Computed values

Within RPBE//rev-vdW-DF2, the elementary step Rh(CH2CHCH2)3* → Rh(CH2CHCH2)2* + CH2CHCH2* on Rh(211) at an O precoverage of 7.9 nm⁻² (slab cell with a surface area of 1.78 nm²) is found to have an apparent activation barrier, referenced to the gas-phase reactant of 1.09 eV.

Within B3LYP-D4/C-PCM, the transition state in the aqueous oxidation of the Ge-Ge bond of Ge(SiH3)2(OH)-GeH3 (a cluster model of SiGe) by peracetic acid (3 further explicit waters, etchant at 1 mol/L, one-step oxidation; at this point: 2 Ge-O bonds form, Ge-Ge breaks, O-O breaks and H transfer) is found to have a Ge(central)–Ge(leaving) bond length of 2.549 Å, a magnitude of the unstable-mode frequency of 486 cm^-1, a d(Ge–O) of the forming bond of 2.125 Å and a ∠(forming bond, bond to LG) of 63 °.

Within HSE, B on Si's site next to P on Si's site in Si2N2O [Cmc21] (charge -1, spin 1/2, about C1 symmetry, nucleus: N with 1 B at 1.59 Å, 1 P at 1.68 Å and 1 Si at 1.74 Å, 1.68 Å from the atom with the most spin) (remark: this charge is never the stable one) is found to have an integrated p spin density inside the atomic PAW sphere of 0.066 electrons.

A Zn atom (with a share of the trapped electrons; neighbours O at 2.03, 2.06 and 2.06 Å; nearest metal Zn at 2.45 Å; 2.31 Å from the defect) at interstitial H (charge -1; as a hydroxyl; nearest metals Zn at 2.3 Å, Zn at 2.5 Å, Zn at 2.5 Å, Zn at 2.6 Å and Zn at 2.9 Å) in amorphous multicomponent oxide with In, Ga and Zn cations in a mole ratio of 1:1:4 was studied in r²SCAN (remark: not checked against measurements; a learned potential made the glass; metals trap two of the electrons, and in HSE06 such forms are almost never as stable as charge +1; includes a lasting rearrangement of the glass; without the cell's charged background, about 0.2 eV higher per unit of positive charge; with the core hole its sign may differ), where its ΔEB(Zn 1s, initial state) with respect to the pristine-film Zn average equals 0.94 eV and its change in the atom's initial-state Zn 1s binding energy on introducing the defect equals 0.98 eV.

Within HSE06 on r2SCAN geometries, an H atom (of a hydroxyl; nearest O at 0.994 and 1.62 Å; its O has Ga at 1.91 Å (which has 4 O), Ga at 2.27 Å (6 O), In at 2.59 Å (6 O)) at an O vacancy holding two H (charge +2; as one H on metal and a hydroxyl; the missing O was bonded to 2 In and 1 Ga; nearest metals Ga at 1.9 Å, In at 2.3 Å, In at 2.4 Å, In at 3.4 Å and Ga at 3.5 Å) in amorphous In-Ga-O with In:Ga = 1:2 (remark: such values missed their lab check, which had only other elements; a learned potential made the glass; includes a lasting rearrangement of the glass) is found to have a ²H QCC (C_Q) of 0.207 MHz and an EFG asymmetry parameter η of 0.10.

the CsCl-type RuAl Σ3 (111)[1-10] symmetric tilt boundary with W replacing Ru (areal solute density 1.62 atoms/nm²) was studied in PBEsol + Landauer transport (remark: the same calculation in r2SCAN missed its lab check on pure metals' clean boundaries; may not be converged), where its segregation-induced change in GB specific resistance equals 0.1 fΩ m², its specific resistance equals 1.60 fΩ m², its mean electron reflectivity equals 69.0 % and its area-normalized Landauer conductance equals 0.4312 ×10¹⁵ S/m².

Within HSE, anion-doped polar o-ZrO2 with 3.12% of the anion sites occupied by C and 3.12% of the O sites vacant as charge compensation (mechanically free, Zr32C2O60 cell, monodomain, long axis as 1, polarization as 3, sign of P taken from the fluorite reference) (remark: not checked against measurements) is found to have an e33 of -0.64 C/m², an e31 of -1.07 C/m², an e32 of -1.19 C/m², an e15 of -0.10 C/m² and an e24 of 0.81 C/m².

The reaction 1/2 O2(g) → O(surface) on diamond(100)-(2×1), with one H on each dimer atom, after adsorbing 1.0 O per nm² (1.01 nm² slab cell) was studied in r2SCAN+rVV10 (remark: this method missed its lab check on metals; a rebuilt layer, which a real surface needn't reach), where its avg. reaction energy, zero to current coverage equals -1.76 eV.

layered hexagonal (held flat) GaN with Li on 8.33% of the cation sites and Ta on 8.33% of the cation sites (stress-free, one quasi-random Ga40Li4Ta4N48 cell) was studied in HSE06 on r2SCAN+rVV10 geometries (remark: this method missed its lab check), where its computed bandgap (counting any defect levels) equals 2.27 eV.

Within HISS, Si replacing Hf near the interface of an amorphous HfO2 layer on amorphous InGaZn4O7 (distance to interface 1 = 2.5 Å, in a-HfO2, O coordination number 7) (remark: one site in one model; shallow levels aren't counted; includes a wider rearrangement of the stack) is found to have a stable defect charge at EF − EV = 0, with EV that of a-InGaZn4O7 of 2 e and a stable defect charge for the Fermi level at the bottom of the conduction band of amorphous InGaZn4O7 of 0.00 e.

Within rev-vdW-DF2, SiH3N(CH3)2* → SiH2N(CH3)2* + H* on Ru/Si-terminated RuSi(110) (CsCl-type) with 7.2 Cl per nm² already adsorbed (slab cell with a surface area of 0.97 nm²) (remark: this method missed its lab check on clean surfaces' barriers; the barrier may be too high, as the path starts above the reactants' lowest state; the surface itself rearranges; the layer rearranges into a higher form than its reference, and a lower one may exist) is found to have an apparent activation barrier, referenced to the gas-phase reactant of -0.74 eV and a transition-state destabilization relative to the clean surface, both energies referenced to the gas (positive = less stable) of 1.23 eV.

Within RPBE on r2SCAN geometries, substitutional Ga on the Ta site in amorphous Ta50C25N25 (averaged over the different sites) (remark: not checked against measurements; a learned potential made the glass; only 2 sites gave a value; sites were chosen for an easy hop of the host's atom) is found to have an activation barrier for a jump into an adjacent vacant Ta site of 0.28 eV.

Within PBEsol ΔSCF on r2SCAN geometries, a complex of an yttrium atom occupying a lanthanum lattice site and a nitrogen atom occupying an oxygen lattice site (Y_La–N_O) in hexagonal La2O3 (charge -1, on the O site with 6 La at 2.73 Å, atom: N with 1 Y at 2.60 Å, 5 La at 2.64 to 2.79 Å and 6 O at 3.10 to 3.23 Å, part of the defect) (remark: such values missed their lab check) is found to have a N 1s binding energy minus that of nitrogen substituting for oxygen in charge state -1 of -0.09 eV.

Within rev-vdW-DF2, the reaction AlH3(N(CH3)3)* → AlH2(N(CH3)3)* + H* on Al-terminated D023-ZrAl3(110) (remark: this method puts whole depositions too far uphill) is found to have a surface reaction energy ΔE, each adsorbate in its own cell of -0.10 eV.

Within HSE, an O atom (bonded to 2 Ge at 1.72 to 1.79 Å with an angle of 136°; 4.2 Å from the defect's centre; 1.5 Å into the amorphous GeO2 from the interface) at interstitial H (charge -1; 3.9 Å into the amorphous GeO2 from the interface) in a stack of Ge(001)–GeO2 interface (remark: one small model of the interface; a bond of the stack has broken) is found to have an O IAO charge (ground state) of -0.84 e.

Within optB88-vdW//rev-vdW-DF2, the reaction Al(CH3)2Cl* → Al(CH3)Cl* + CH3* on Al-terminated γ-TiAl(110) precovered with 3.7 CH3CH(CH3)O per nm² (slab cell with a surface area of 1.37 nm²) (remark: the same calculation in rev-vdW-DF2 missed its lab check on clean surfaces' barriers; the layer rearranges into a higher form than its reference, and a lower one may exist; the search may have missed a lower arrangement of the layer; any barrier to entering the layer is left out; no saddle, as the path falls straight to the products) is found to have a peak energy of the proposed reaction pathway with respect to the gaseous reactant of -0.34 eV.

one Sr atom on free-standing monolayer 1H-MoS2 with O in place of both S atoms of one column (at the transition state for passing through) was studied in r2SCAN+rVV10, where its perpendicular distance from the mid-plane of the sheet equals 0.00 Å, its q_Bader(Sr) equals 1.29 e, its Hirshfeld-partitioned spin magnetization on Sr equals 0.00 μB, its N↑ − N↓ equals 0.0 μB, its d_min(Sr–O) equals 2.20 Å and its d_min(Sr–Mo) equals 2.39 Å.

Within r2SCAN+rVV10, rock-salt AlN co-doped with 16.7 at.% Ga and 16.7 at.% Y (cation basis) (zero pressure, one Al32Ga8Y8N48 SQS) is found to have an effective coordination of N atoms of 5.4 and a d_mean(N), bond length of 2.089 Å.

an orthorhombic (Pca2_1) HfO2(001) ferroelectric capacitor with Ti-terminated TiN(111) electrodes at zero bias (8 cation planes thick, rock-salt TiN strained to fit the film, abrupt single-domain model, polarization counted from cubic fluorite, with 1 O added for each outermost cation at its top interface, polarized toward the top interface, at the interface that the polarization points toward) was studied in r2SCAN+rVV10 (remark: not checked against measurements), where its areal number density of film O to electrode Ti contacts equals 30.6 per nm², its minimum d(O–Ti) across the interface (film O, electrode Ti) equals 1.95 Å, its average contact length d_avg from oxygen in the film to titanium in the electrode equals 2.14 Å, its areal number density of film Hf to electrode Ti contacts equals 26.7 per nm², its minimum d(Hf–Ti) across the interface (film Hf, electrode Ti) equals 2.87 Å and its average contact length d_avg from hafnium in the film to titanium in the electrode equals 3.42 Å.

the reaction Ir(MeCp)(cod)* + O* → Ir(cyclo[C(CH2)CHCHCHCH])(cod)* + OH* on Ir(111) precovered with 7.4 O per nm² (1.61 nm² cell, cod: 1,5-cyclooctadiene) was studied in optB88-vdW//rev-vdW-DF2 (remark: the same calculation in rev-vdW-DF2 missed its lab check on clean surfaces' barriers; the barrier may be too high, as the path starts above the reactants' lowest state; it binds differently on the clean surface; the clean surface's cell may differ in width), where its transition-state destabilization relative to the clean surface, both energies referenced to the gas (positive = less stable) equals 0.40 eV.

Within r2SCAN+rVV10 on rev-vdW-DF2 geometries, an ordered monolayer of the phosphonic acid C8H19O3P (R-PO(OH)2 → RPO3H* + ½ H2, R = octyl) on clean titanium (0001) surface (remark: not checked against measurements; r2SCAN+rVV10's magnetism here may be an artefact; a small difference, which magnifies errors; at one density or more, without spin, though the layer may be magnetic; at one density or more, a packing with broken molecules is lower, so the layer may not last) is found to have a differential reaction energy per molecule from 3.85 to 4.49 molecules/nm² (negative = favorable) of -5.3 eV.

Within optB88-vdW//rev-vdW-DF2, COOH on the (10-15) face of ruthenium precovered by N,N′-dimethylacetamidinate at 2.4 per nm² (1.69 nm² cell, Me-amd: N,N'-dimethylacetamidinate) (remark: the same calculation in rev-vdW-DF2 missed its lab check on clean surfaces; the clean surface's cell may differ in width) is found to have an E_ads − E_ads(clean surface), positive if weaker of -0.06 eV.

Se-doped cubic BN (F-43m) with 1.56% of the N sites substituted (1.3×10²¹ cm⁻³) (neutral dopants in a periodic supercell, undoped r2SCAN lattice parameters, without SOC) was studied in LAK on r2SCAN geometries (remark: the same calculation in HSE06 missed its lab check), where its computed ΔEg on doping (host-like band edges) equals -0.233 eV.

crystalline InAlP2 (P-4m2) with 6.8×10²⁰ cm⁻³ of Ge impurities at 6.25% Al-site occupancy (non-SOC calculation, ordered alloy host at its undoped r2SCAN lattice constants, periodic neutral impurity array) was studied in TASK on r2SCAN geometries (remark: not checked against measurements), where its computed mean energy of the minority-spin Ge s level in the gap (above the valence band edge) equals 2.30 eV, its computed bottom of the minority-spin Ge s level in the gap (above the valence band edge) equals 2.17 eV, its computed top of the minority-spin Ge s level in the gap (above the valence band edge) equals 2.38 eV, its filling of the minority-spin Ge s level in the gap equals 0.0 % and its share on Ge of the minority-spin Ge s level in the gap equals 30 %.